Calculated properties

With r²SCAN, we obtain for F at an interstitial site in 4H-carborundum (P63mc) (4H host, defect charge +1) (remark: such values missed their lab check) a C 1s initial-state CLS (binding-energy scale, perfect-crystal reference) of one atom at a distance of 3.3 Å from the defect centre of 0.49 eV, a C 1s initial-state CLS (binding-energy scale, perfect-crystal reference) of one atom at a distance of 3.5 Å from the defect centre of 0.47 eV and a C 1s initial-state CLS (binding-energy scale, perfect-crystal reference) of one atom at a distance of 4.1 Å from the defect centre of 0.81 eV.